| crystal | space group | case | theory | remark | equilibrium activation enthalpy of vacancy-assisted diffusion, with its most stable site as the zero of energy [eV] |
|---|---|---|---|---|---|
| Hf | P63/mmc | dissolved Ga | RPBE on r²SCAN geometries | the same calculation in r2SCAN missed its lab check on differences between solutes | 3.02 |